Calculated properties

alpha-Al2O3 (space group R-3c), Tc on Al's site, charge 0, spin 1, about C1 symmetry, nucleus: Tc with 6 O at 2.00 to 2.06 Å, part of the defect and with the most spin; DD-PBE0 on HSE06 geometries (remark: not checked against measurements); C$_{Q}$(⁹⁹Tc): -57.2 MHz
MoP (space group P-6m2), vacancy-mediated iron diffusion, on P's site, paired with a vacancy of P; r²SCAN; Q$_{Bader}$(Fe), lowest-energy state: 0.10 e; Fe magnetic moment in the lowest-energy configuration: 2.83 Bohr magnetons; defect relaxation volume in the ground state: -3.8 Å^3; shortest Fe-Mo distance in the lowest-energy state: 2.50 angstrom; shortest Fe-P distance in the lowest-energy state: 3.12 angstrom
the reaction Al(CH3)3* → Al(CH3)2* + CH3* on Al/Sc-terminated Al3Sc(111) precovered with 2.5 (MeCp) per nm², 2.03 nm² cell; harmonic transition-state theory on rev-vdW-DF2 (remark: this method missed its lab check on clean surfaces' barriers; the surface itself rearranges; the layer rearranges into a higher form than its reference, and a lower one may exist; may include a further rebuilding of the surface); log10 of the rate constant of the forward reaction in s⁻¹ at 200 °C: 5.7; log10 of the rate constant of the forward reaction in s⁻¹ at 300 °C: 6.5; log10 of the rate constant of the forward reaction in s⁻¹ at 400 °C: 7.1; lg(k$_{rev}$/s⁻¹) at 300 °C, site-normalised, unit coverages: 8.1
baddeleyite (ZrO$_{2}$), $\mathrm{Hf_{Zr}}$–$\mathrm{Ga_{Zr}}$, charge 0, spin 1/2, about C1 symmetry, nucleus: Zr with 7 O at 2.03 to 2.28 Å, 2.28 Å from the atom with the most spin; HSE (remark: a lower, rearranged state exists); spin-up minus spin-down electron count in the atom's Voronoi cell: -0.011 electrons; atomic s spin population ρ$_{s}$ (PAW sphere): -0.002 electrons; local p-channel spin population (PAW-sphere projection): -0.001 electrons; atomic d spin population ρ$_{d}$ (PAW sphere): -0.008 electrons
bare GaAs(110), band of the antisymmetric C-H stretch of CH3 bonded to Si (6 modes per cell) at the reacting site after the step SiMe3(NMe2) → SiMe3* + NMe2*, 1.4 nm² cell; r2SCAN+rVV10 (remark: the product may have lower forms); average bond length for the stretching mode: 1.094 angstrom; longitudinal interatomic force constant (Cartesian IFC) of the bond: 30.0 eV/Å²
OH-terminated α-cristobalite SiO$_{2}$(101) bearing 4.9 single Si–OH groups per square nanometer, O atom (in C6H18N3O3Zr; bonded to O and C; accepting an H bond from O) of the adsorbed product of the step O-Zr(NMe2)3* + O3 → O-Zr(NMe2)2(NMeCH2-OOOH)* (earlier: Zr(NMe2)4 binds at O-H and loses NMe2 as HNMe2), coverage 0.61 per nm²; r2SCAN on r2SCAN+rVV10 geometries (remark: the product may have lower forms; less sure, as electrons probably drifted into a level that the hole pulls down); atoms-in-molecules (AIM) charge on O with the core vacancy present and its charge counted: -0.36 e; gain in QTAIM electron population of the adsorbate due to the core hole (exaggerates the charge transfer): 0.13
heavily silicon-doped BP (F-43m, 2.7×10²¹ dopant atoms/cm³ on 6.25% of the boron sites), periodic array of neutral dopants, at the undoped r2SCAN lattice, no spin-orbit coupling; TASK on r2SCAN geometries (remark: the same calculation in HSE06 missed its lab check); optical m* for n-type carriers: 0.421 m_0; unscreened plasma frequency: 2.96 eV
Si, $\mathrm{W_{Si}}$ center, charge -1, 1 unpaired electron, no free-carrier scattering, 1e20 defects/cm³; HSE06 (partly with r2SCAN force constants) + T-matrix and Boltzmann transport (remark: the same calculation in r2SCAN missed its lab check on dopants that give free carriers; leaves out scattering by the defect's spin or reorientation; from a small supercell, whose images affect the defect strongly; the force constants are rough); mode-averaged phonon-defect scattering rate at 1 THz with only the interatomic force constants (IFCs) perturbed: 0.17 ns⁻¹; mode-averaged phonon-defect scattering rate at 1.5 THz with only the interatomic force constants (IFCs) perturbed: 0.81 ns⁻¹; mode-averaged phonon-defect scattering rate at 2 THz with only the interatomic force constants (IFCs) perturbed: 2.5 ns⁻¹; mode-averaged phonon-defect scattering rate at 3 THz with only the interatomic force constants (IFCs) perturbed: 19 ns⁻¹; mode-averaged phonon-defect scattering rate at 4 THz with only the interatomic force constants (IFCs) perturbed: 120 ns⁻¹; mode-averaged phonon-defect scattering rate at 6 THz with only the interatomic force constants (IFCs) perturbed: 76 ns⁻¹
amorphous In-Zn oxide (In:Zn = 2:1), O atom (bonded to 3 In and 1 Zn; 3.40 Å from the defect) at interstitial H (charge -1; as a hydroxyl; nearest metals Zn at 2.3 Å, Zn at 2.4 Å, Zn at 2.7 Å, In at 2.7 Å and In at 3.0 Å); HSE06 on r2SCAN geometries (remark: such values missed their lab check; a learned potential made the glass; it may ionize in a larger cell; metals trap two of the electrons, and in HSE06 such forms are almost never as stable as charge +1); ¹⁷O C_Q: -1.63 MHz
MgO, $\mathrm{Va_{Mg}}$–$\mathrm{N_{O}}$, charge 0, spin 1/2, about Cs symmetry, nucleus: Mg with 5 O at 1.96 to 2.14 Å and 1 N at 2.10 Å, 2.1 Å from the atom with the most spin; HSE (remark: this charge is never the stable one; the isotropic part lacks core polarization); isotropic hyperfine constant a(²⁵Mg): 5.34 MHz; ²⁵Mg axial hyperfine parameter b (A∥ = a + 2b): -1.29 MHz
clean wurtzite ZnO(10-10), Cl atom (in Cl2Ti; bonded to Ti, and to Zn of the surface) of the adsorbed product of the step TiCl3* → TiCl2* + Cl* (earlier: TiCl4 dissociates at its bond to Cl), coverage 0.75 per nm²; r2SCAN ΔSCF on r2SCAN+rVV10 geometries (remark: not checked against measurements; the product may have lower forms); Cl 2p3/2 binding energy minus that of Cl bonded to Ti in gaseous TiCl$_{4}$: -2.22 eV; initial-state contribution to the chlorine 2p3/2 chemical shift from chlorine bonded to titanium in TiCl$_{4}$ vapour: -1.05 eV; final-state effect on the Cl 2p3/2 core-electron binding energy shift from Cl bonded to Ti in gaseous TiCl$_{4}$: -1.17 eV
ordered Hf$_{0.5}$Zr$_{0.5}$O$_{2}$ (space group Pc), $\mathrm{W_{Hf}}$–$\mathrm{La_{Hf}}$, polar orthorhombic phase, Hf and Zr in alternate (001) planes, charge -1, spin 1, about C1 symmetry, nucleus: Zr with 7 O at 2.03 to 2.26 Å, 3.45 Å from the atom with the most spin; HSE (remark: hardly checked against measurements for such a metal; the isotropic part is numerically unsure by about 3 MHz; the isotropic part lacks core polarization); ⁹¹Zr hyperfine interaction tensor eigenvalue closest to zero: -5.49 MHz; intermediate-magnitude principal value of the ⁹¹Zr hyperfine tensor: -6.04 MHz; ⁹¹Zr principal hyperfine coupling constant of largest magnitude: -6.78 MHz
a-InGaZnO (In:Ga:Zn = 3:2:1), O atom (bonded to 2 In and 1 Ga at 1.84 to 2.11 Å), defect-free, quenched sample 6; HSE06 on r2SCAN geometries (remark: such values missed their lab check; a learned potential made the glass); ¹⁷O C_Q: 6.26 MHz
O vacancy holding one H in amorphous In-Si oxide (In:Si = 14:1); DD-PBE0 (remark: a learned potential made the glass; not checked against measurements; some of its traps are shallow in r2SCAN, and may ionise in a larger cell; leaves out sites that trap nothing; at some sites another trap is over 1 eV lower); σ of ε(+1/-1) over sites: 0.39 eV; standard deviation over sites of the transition level ε(+1/-1), including any exothermic hop at each charge: 0.45 eV
amorphous Ga-Zn oxide (Ga:Zn = 1:1), O atom (of a hydroxyl; neighbours Ga at 1.83 Å (which has 4 O), Ga at 1.92 Å (5 O); H at 1.013 Å; 1.01 Å from the defect) at interstitial H (charge +1; as a hydroxyl; nearest metals Zn at 2.5 Å, Ga at 2.5 Å, Ga at 2.5 Å, Ga at 2.6 Å and Zn at 2.8 Å); r²SCAN (remark: not checked against measurements; a learned potential made the glass; includes a lasting rearrangement of the glass; without the cell's charged background, about 0.2 eV higher per unit of positive charge; with the core hole its sign may differ); initial-state oxygen 1s core-electron binding energy minus its mean value in the film without defects: 0.62 eV; initial-state O 1s core-level shift (CLS) from the same atom's binding energy in the pristine structure: 0.48 eV
reaction Ru(tmm)(CO)3* → Ru(CO)3* + tmm* on Ru(10-15) precovered with 8.9 NH per nm², 1.69 nm² cell, tmm: trimethylenemethane; RPBE//rev-vdW-DF2 (remark: no saddle, as the path falls straight to the products); highest energy on the proposed pathway, relative to the vapor-phase reactant: 1.42 eV
CdTe, $\mathrm{Va_{Te}}$–$\mathrm{Na_{Cd}}$, charge -1, atom: Cd with 1 Cd at 2.87 Å, 3 Te at 2.95 to 3.15 Å and 1 Na at 3.53 Å, 2.1 Å from the defect; HSE06 ΔSCF on r2SCAN geometries (remark: such values missed their lab check, which had only other elements); Cd 3d BE shift vs. pristine crystal: -0.37 eV
abstraction saddle point of the gas-phase reaction Ta(CH$_{3}$O)$_{5}$ + NH$_{2}$ → Ta(CH$_{3}$O)$_{4}$(HCHO) + NH$_{3}$, doublet path; ωB97X-D3(BJ); modulus of the imaginary frequency ω‡: 854 cm-1; length of the additional Ta-N bond between the two reactants: 2.34 angstrom; MBO of the extra Ta–N bond between the two reactants: 0.41; sum of Hirshfeld atomic charges Σq over the fragment from reactant 1: -0.12 e; α minus β electron population on the first reactant's atoms: 0.39
splitting of surface-bound MoBr$_{4}$ into adsorbed MoBr$_{3}$ and one bromine adatom on the silicon-terminated (110) face of Mo$_{3}$Si precovered with 5.9 iodine atoms per square nanometer, 1.35 nm² cell; optB88-vdW//rev-vdW-DF2 (remark: the same calculation in rev-vdW-DF2 missed its lab check on clean surfaces' barriers; the clean surface was searched harder than the layer; it binds differently on the clean surface); TS energy shift, covered minus clean surface, gas-referenced: 3.30 eV
0.781 at.% Mg-substituted Ge (Fd-3m, impurity density 3.4×10²⁰ cm⁻³), periodic array of neutral dopants, at the undoped r2SCAN lattice, no spin-orbit coupling, conduction band edge taken at L; r²SCAN (remark: the same calculation in HSE06 missed its lab check); Burstein–Moss shift of the undoped host at the same hole concentration in the rigid-band approximation: 0.637 eV; optical effective mass m*$_{opt}$ (undoped host, rigid bands, same hole concentration): 0.287 m_0; rigid-band unscreened plasma energy of the pristine host at equal hole density: 1.81 eV
β-Si3N4(10-10) with 4.5 NH2 and 4.5 NH per nm², after adsorbing 4.5 HF per nm², 1.32 nm² cell; rev-vdW-DF2//r2SCAN+rVV10; vacuum-level shift ΔE$_{vac}$ from the unmodified surface, with the slab-interior potential as reference: 0.24 eV
ZrF$_{4}$ (amorphous), reaction Zr(py)* + pyridine(g) → Zr(py)2* (py = pyridine) at a top Zr atom (originally bonded to 6 F), 1.39 nm² cell; HSE06-D3(BJ)//r2SCAN+rVV10 (remark: not checked against measurements; one site of one small amorphous model); reaction energy of the ligand's uptake: -1.61 eV
a single Cu adatom at a B step (with a triangular microfacet) of Re(0001); transition-state theory on r2SCAN+rVV10 (remark: this method missed its lab check on barriers); Γ$_{edge}$ per path for hops along the step foot at 25 °C: 63000 s⁻¹; Γ$_{edge}$ per path for hops along the step foot at 100 °C: 2e+06 s⁻¹; Γ$_{edge}$ per path for hops along the step foot at 250 °C: 9.8e+07 s⁻¹; Γ$_{edge}$ per path for hops along the step foot at 400 °C: 8.6e+08 s⁻¹
the gas-phase dissociation SnCl3(hfac)⁻ → SnCl3⁻ + hfac, hfac: hexafluoroacetylacetonato; ωB97M-V//ωB97X-D3(BJ) (remark: not checked against measurements); dissociation energy at 0 K: 1.81 eV
polar orthorhombic (Pca21) HfO2 with N on 3.12% of the anion sites and compensating vacancies on 1.56% of the O sites, (001) film at 0% biaxial strain, Hf32O61N2 cell, uniform polarization reversal with oxygen crossing the cation planes, through Pbcm; HSE06 on r2SCAN+rVV10 geometries; theoretical E$_{g}$ (at the transition state): 4.13 eV
Al$_{2}$O$_{3}$/In$_{0.5}$Ga$_{0.5}$As(110), Ga atom (bonded to 3 As at 2.40 to 2.42 Å; 2.6 Å from the defect's centre; 1.4 Å into the In0.5Ga0.5As from the interface) at an As dangling bond (backed by two Ga and one In) with added F (charge 0; 0.9 Å into the In0.5Ga0.5As from the interface) in a stack; HSE06 ΔSCF (remark: atoms' shifts narrowly missed their lab check; one small model of the interface; the alloy is an ordered stand-in); Ga 2p BE shift (reference: mean line position inside defect-free In$_{0.5}$Ga$_{0.5}$As): 0.61 eV
the reaction Al(CH3)3* + CuI* → Al(CH3)3I* + Cu* on Al/Cu-terminated η2-CuAl(001) (axes b < c < a); harmonic transition-state theory on RPBE//rev-vdW-DF2 (remark: further bonds break past the saddle); log10(k$_{f}$/s⁻¹) at 200 °C, per site at unit coverages: -5.0; log10(k$_{f}$/s⁻¹) at 300 °C, per site at unit coverages: -2.2; log10(k$_{f}$/s⁻¹) at 400 °C, per site at unit coverages: -0.2; lg(k$_{rev}$/s⁻¹) at 300 °C, site-normalised, unit coverages: 2.6
ZrSiO$_{4}$ in the amorphous state, one triplet O2 molecule; transition-state theory on PBE0-D3(BJ) on r2SCAN+rVV10 geometries (remark: not checked against measurements; a learned potential made the glass; the search can miss sites where the gas takes an electron or reacts; uncertain by an order of magnitude or more; a real film may be far more permeable; in some cells a lower path may be missing); common logarithm of the infinite-dilution permeability in mol m⁻¹ s⁻¹ Pa⁻¹ at T = 25 °C (median of 5 supercells): -54.3; common logarithm of the infinite-dilution permeability in mol m⁻¹ s⁻¹ Pa⁻¹ at T = 200 °C (median of 5 supercells): -40.0; common logarithm of the infinite-dilution permeability in mol m⁻¹ s⁻¹ Pa⁻¹ at T = 400 °C (median of 5 supercells): -32.7; common logarithm of the infinite-dilution permeability in mol m⁻¹ s⁻¹ Pa⁻¹ at T = 900 °C (median of 5 supercells): -25.1
SiMe4 adsorbed on bare Pd(111), coverage 0.95 per nm², intact; vdW-DF2 (remark: the same calculation in r2SCAN+rVV10 missed its lab check); adsorption energy (negative if bound): -0.49 eV
gaseous Si(vinyl)F2, name: difluoro(vinyl)silicon; G0W0@ωB97X-D3(BJ)//ωB97X-D3(BJ) (remark: not checked against measurements); E$_{B}$ of occupied level 13 (numbered from the HOMO, degenerate levels grouped): 20.2 eV; E$_{B}$ of occupied level 14 (numbered from the HOMO, degenerate levels grouped): 25.0 eV; E$_{B}$ of occupied level 15 (numbered from the HOMO, degenerate levels grouped): 37.1 eV; E$_{B}$ of occupied level 16 (numbered from the HOMO, degenerate levels grouped): 37.6 eV
clean InAs(110), neutral Mg atom on In's site, 1.57 nm² cell; rev-vdW-DF2//r2SCAN+rVV10 (remark: r2SCAN+rVV10 missed its lab check); energy change on moving the atom from the sixth layer to the top layer: 0.28 eV; E$_{seg}$(6→2), negative = favourable: 0.08 eV; E(layer 3) − E(layer 6): 0.03 eV; energy change on moving the atom from the sixth to the fourth layer: 0.00 eV
bare Co(0001), surface Co atom (bonded to 9 Co, and to S of the adsorbate; 0.1 Å above the adsorbate-free surface's top heavy atom; one of 2 alike) beside intact adsorbed H2S, coverage 1.19 per nm²; PBEsol ΔSCF on r2SCAN+rVV10 geometries (remark: at best metastable, as a reacted form is lower; about the mean of a spin-split line); XPS chemical shift of Co 2p3/2 from the substrate component: -0.14 eV